CH₃F adsorbed on the Mo(321) surface | rev-vdW-DF2 (remark: this method missed its lab check on binding energies) | ΔG_ads (harmonic approximation, 200 °C, 10 Pa) 0.56 eV | ΔG_ads (harmonic approximation, 300 °C, 10 Pa) 0.76 eV | ΔG_ads (harmonic approximation, 400 °C, 10 Pa) 0.96 eV
hydroxyl-terminated α-Al₂O₃(0001) at a bridging OH coverage of 15.3 nm⁻², Ti atom (bonded to 4 O, and to O of the surface) of intact adsorbed Ti(OiPr)4, coverage 0.73 per nm² | HSE06 ΔSCF on r2SCAN+rVV10 geometries (remark: its lab check passed, but had no case like this; its calibration, in a metal, may not carry over; less sure, as electrons probably drifted into a level that the hole pulls down; less sure for a transition metal in a compound) | Ti 2p3/2 core ionization energy (relative to the vacuum level of the surface with no adsorbate, calibrated using one experimental peak) 462.24 eV
CaF2-type cobalt disilicide, Co-vacancy-assisted migration of Co-site Cu, path: the lowest for long-range travel | PBEsol (remark: a rival form or path lies close; not checked against measurements) | lowest eigenvalue of the saddle-point elastic dipole tensor relative to the orientation-averaged ground state (positive for lattice expansion) 2.1 eV | middle eigenvalue of ΔP = P_saddle − ⟨P_ground state⟩, with ⟨ ⟩ the average over orientations (positive for lattice expansion) 5.9 eV | largest principal value of the saddle-point elastic dipole tensor relative to the orientationally averaged ground-state dipole tensor (positive for lattice expansion) 6.9 eV
dipolar dissociation (DD) channel e⁻ + ReO₂Cl → Cl⁻ + [ReO₂]⁺ + e⁻ (gas phase) | B2GP-PLYP-D3(BJ)//ωB97X-D3(BJ) (remark: not checked against measurements; a ground state's spin is unsure) | thermochemical threshold at 0 K 10.39 eV